Simulation summary

R3m MoS2(0001) on Imma Ca3GeO(110) by r²SCAN+rVV10 => work of separation 0.850 J/m², shortest distance across 2.48 Å, interface dipole 2.44 eV
Ar(100)/Ca$_4$Sb$_2$O(001) junction by r²SCAN+rVV10 => work of separation 0.103 J/m², shortest distance across 3.14 Å, interface dipole -0.528 eV